Simulation summary

- HfCl4 on the clean SrO-terminated tetragonal SrTiO3(001) surface, adsorbed as the whole molecule, 0.83 per square nanometre: r²SCAN+rVV10 (remark: the real surface's reconstruction is left out; a bond of the surface opens) min. d(Cl–Sr), adsorbate Cl to surface Sr 2.98 angstrom, min. d(Hf–O), adsorbate Hf to surface O 1.85 angstrom, largest Δd(Hf-Cl) on adsorption 0.153 angstrom